First-principles data

- bare zinc-blende ZnS(110), etch step CH3Cl(g) → CH3 (on 1 S) + Cl (on 1 Zn) (CH3Cl breaking its C-Cl bond), 1.22 nm² cell: HSE06-D3(BJ)//r2SCAN+rVV10 (remark: not checked against measurements) adsorption energy before reaction (negative if bound) -0.60 eV, reaction energy (from the separated reactants to the product) -0.64 eV
- α-cristobalite SiO2(101) with 4.9 single silanols per nm², reaction O-H* + SiI4 → O-SiI3* + HI (first ligand exchange), 1.63 nm² cell: HSE06-D3(BJ)//r2SCAN+rVV10 (remark: not checked against measurements) adsorption energy before reaction (negative if bound) -0.89 eV, reaction energy (from the separated reactants to the separated products) -0.61 eV, reaction energy (from the separated reactants to the separated products, at the best site found) -0.81 eV, reaction energy (from the separated reactants to the adsorbed products, before desorption) -1.12 eV, desorption energy of the gaseous product 0.51 eV
- (100) surface of LiF, ligand transfer F* + SiHCl(CH3)2 → Cl* + SiHF(CH3)2, which hands Cl to a top Li atom (originally bonded to 5 F), 1.18 nm^2 surface supercell: ωB97M-V//r2SCAN+rVV10 (remark: not checked against measurements) adsorption energy before reaction (negative if bound) -0.37 eV, reaction energy (from the separated reactants to the adsorbed products, before desorption) 0.46 eV, reaction energy (from the separated reactants to the separated products, in the surface's lowest form found) -0.13 eV
- Ge(100)-(2×1), with one F on each dimer atom, etch step (*Ge)2(*GeF)GeF + HF(g) → (*Ge)2GeF2 + *GeHF (HF breaking the Ge-Ge dimer bond), 1.28 nm² cell: HSE06-D3(BJ)//r2SCAN+rVV10 (remark: not checked against measurements) adsorption energy before reaction (negative if bound) -0.47 eV
- hydroxylated wurtzite ZnO(0001), with 5.6 bridging OH per nm², reaction O-H* + In(acac)3 → O-In(acac)2* + Hacac (first ligand exchange), 1.08 nm² cell: ωB97M-V//r2SCAN+rVV10 (remark: not checked against measurements; a bond of the adsorbed molecule has already changed; the polar slab has an unscreened field) adsorption energy before reaction (negative if bound) -2.83 eV
- Si0.5Ge0.5(100)-(2×1), with one H on each dimer atom, etch step (*Ge)2(*SiH)Ge• + CH3Cl(g) → (*Ge)2(*SiH)GeCl + CH3(g) (the dangling bond taking Cl from CH3Cl), 1.22 nm² cell: HSE06-D3(BJ)//r2SCAN+rVV10 (remark: not checked against measurements; one random arrangement of the alloy) adsorption energy before reaction (negative if bound) -0.29 eV, reaction energy (from the separated reactants to the separated products) -0.03 eV, reaction energy (from the separated reactants to the adsorbed products, before desorption) -0.09 eV, desorption energy of the gaseous product 0.06 eV
- clean (110) face of InAs, reaction Zn(CH3)2(g) → ZnCH3* + CH3* (dissociative adsorption; ZnCH3 goes to the As atom and CH3 to the In atom) at two bonded surface atoms (bare In and bare As), periodic surface cell, 1.57 nm²: RPBE//r2SCAN+rVV10 (remark: not checked against measurements) adsorption energy before reaction (negative if bound) 0.35 eV, reaction energy (from the separated reactants to the product) -0.14 eV
- clean anatase TiO₂(101) surface, reaction Ta(NMe2)5 → Ta(NMe2)4* + NMe2* (dissociative adsorption), periodic surface cell, 1.16 nm²: HSE06-D3(BJ)//r2SCAN+rVV10 (remark: not checked against measurements) adsorption energy before reaction (negative if bound) -1.75 eV, reaction energy (from the separated reactants to the product) -1.92 eV, reaction energy (from the separated reactants to the product, at the best site found) -2.98 eV